{"formula": "IrFe7", "sg": "I4/mmm", "xc": "r2SCAN meta-GGA", "crystallographic density D_x [g/cm^3]": 9.90}
{"formula": "HfZrSi4", "sg": "Amm2", "xc": "r2SCAN meta-GGA", "elastic constant C11 [GPa]": 299, "elastic constant C12 [GPa]": 91.2, "elastic constant C13 [GPa]": 70.8, "elastic constant C22 [GPa]": 254, "elastic constant C23 [GPa]": 78.4, "elastic constant C33 [GPa]": 190}